Calculations on gaseous TiPh(OMe)3⁻ (doublet, anion of: trimethoxo(phenyl)titanium) with ωB97X-D3(BJ) yield a net atomic charge of titanium in the Hirshfeld scheme of 0.48 e, a Hirshfeld group charge of Ph of -0.46 e, an algebraically smallest sum of Hirshfeld atomic charges over one CH₃O ligand of -0.37 e, a highest charge on one methoxido ligand from Hirshfeld population analysis of -0.33 e, an unpaired spin population on titanium from Hirshfeld analysis of 0.86 and a Hirshfeld spin density on the phenyl group of 0.07.
With ωB97X-D3(BJ), we obtain for gaseous Ti(GeH3)(NMe2)3 (name: tris(dimethylamido)(germyl)titanium) a net atomic charge of titanium in the Hirshfeld scheme of 0.41 e, a Hirshfeld charge on the germyl ligand of -0.23 e and a net Hirshfeld charge of each dimethylamido group of -0.06 e.